Calculated properties

1. Cs2MgS3 (space group C2/m, monoclinic): r2SCAN+rVV10 crystal density 3.49 g cm⁻³, energy relative to competing phases 56 meV per atom, cohesive energy 3.40 eV per atom
2. Fe4Ni5Pt3 (space group Pmmm, orthorhombic): DFT-r2SCAN crystal density 12.30 g cm⁻³, energy relative to competing phases 11 meV per atom, cohesive energy 5.15 eV per atom, N(EF) 0.77 per eV per atom
3. ScAlSe3 (space group C2/m, monoclinic): DFT-r2SCAN crystal density 4.20 g cm⁻³, energy relative to competing phases 58 meV per atom, cohesive energy 4.49 eV per atom
4. Ag2MgGeS4 (space group I-4): DFT-r2SCAN crystal density 4.09 g cm⁻³, energy relative to competing phases 3 meV per atom, cohesive energy 3.55 eV per atom